Calculations on BaLaAu2Zn2 (P-3m1) with hybrid DFT (HSE06) (remark: without LO-TO splitting) yield a top optical phonon of 149 cm-1.

Calculations on the nickel chromium fluoride NiCrF6 (R-3) (fixed NiMoF6 cell) with hybrid DFT (HSE06) (remark: without LO-TO splitting) yield a top optical phonon of 653 cm-1.

With SevenNet-l3i5 (machine-learned potential), we obtain for TaNbW3 intermetallic (I4mm) (remark: without LO-TO splitting) a top optical phonon of 189 cm-1.

Calculations on the hafnium zirconium tantalum germanide HfZrTa2Ge2 (I4mm) (under uniaxial strain of +1% in the [110] direction, other dimensions fixed) with MACE-MPA-0 (machine-learned potential) (remark: without LO-TO splitting) yield a top optical phonon of 222 cm-1.

With PET-OMat-S (machine-learned potential), we obtain for Hf3TaPd2 intermetallic (P4mm) (remark: without LO-TO splitting) a top optical phonon of 175 cm-1.

Calculations on TeO3 (Pnna) with DFT (PBEsol) (remark: without LO-TO splitting) yield a top optical phonon of 788 cm-1.

With DFT (r2SCAN), we obtain for KZn2BO3Cl2 (R32) (-0.75% biaxial strain parallel to (0001)) (remark: without LO-TO splitting) a top optical phonon of 1281 cm-1.

With DFT (r2SCAN), we obtain for BeZn2STe2 (P63mc) (-3% biaxial strain parallel to (11-20)) (remark: without LO-TO splitting) a top optical phonon of 608 cm-1.

Calculations on the sodium zinc chloride NaZnCl3 (Cmc21) with PET-MAD-S 1.6+D3(BJ) (machine-learned potential) (remark: without LO-TO splitting) yield a top optical phonon of 330 cm-1.

With DFT-LDA, we obtain for the calcium cadmium oxide Ca2CdO3 (P-3m1) (fixed Ca2MgO3 cell) (remark: without LO-TO splitting) a top optical phonon of 573 cm-1.

With DFT (PBEsol), we obtain for the titanium arsenide Ti2As (P4/nmm) (remark: without LO-TO splitting) a top optical phonon of 388 cm-1.

With hybrid DFT (HSE06), we obtain for ZrAgInAl (Pmmm) (remark: without LO-TO splitting) a top optical phonon of 285 cm-1.